Simulation summary

- α-HgI2 (space group P42/nmc): LDA electron effective mass 0.19 m0 [experiment: HgI2 (phase not stated): electron mass 0.39 m_e (along c, polaron mass, at 5 K or lower, cyclotron resonance)]
- NaYAsBr (space group R3m), (11-20) surface, 16.5 Å film: LDA average nearest-neighbour interatomic distance 2.779 Å, vertical distance between the film's topmost and bottommost nuclei 14.83 Å, shortest interatomic distance 2.622 Å
- trigonal ordered In0.5Ga0.5S0.5Se0.5 (space group No. 164): PBE+D3(BJ) atomic volume 25.2 A^3/atom
- VMoN2 (space group P63/mmc), neutral N vacancy, 32-atom cell: LDA density of states N(E) averaged over approximately EF ± 0.4 eV 0.465 states/eV per atom
- orthorhombic Bi2K4O5 (space group No. 38): MACE-MPA-0 (machine-learned potential) heat of formation -1.39 eV/atom
- tetragonal Pd2LaAs2 (space group No. 139): PBE (remark: doubtful: it includes the strain energy of another functional's geometry) heat of formation -0.85 eV/atom
- (1 0 0) orthorhombic ZnHgCdTe3 surface (space group No. 44), 6.7 Å film: HSE06@PBE calculated lowest direct band-gap energy E_dir 1.874 eV
- rhombohedral ordered Mg0.6Zn0.4O (space group No. 166), neutral vacant Zn site, 40-atom cell: r2SCAN+D3(BJ)-ATM total magnetic moment per cell 2 μ_B, highest spin magnetic moment among all atomic sites 0.280 μ_B